Calculated properties

We ran r²SCAN+D3(BJ) on Cu2InAlO4 [P-3m1] and found that its computed direct band gap is 1.859 eV.
We ran mBJ on tetragonal PbTiO3 [P4mm] (-1% biaxial strain in the (110) plane) (remark: doubtful) and found that its m_e* is 1.07 m₀.
When MgCl2 [P4_2/mnm] ((001) in-plane biaxial strain of +2%) is calculated with GGA-PBE, the m_e* is 0.38 m₀.
When MgHgS2 [P-4m2] is calculated with PET-OMat-S (machine-learned potential), the elastic constant C44 is 25.70 GPa.